First-principles data

GaGe2NaO6 in C2/c, no. 15
functional: r2SCANh
energy of formation: -2.0 eV per atom

FLuO3Ti in C2/m, no. 12, non-spin-polarized
functional: r²SCAN
energy of formation: -3.7 eV per atom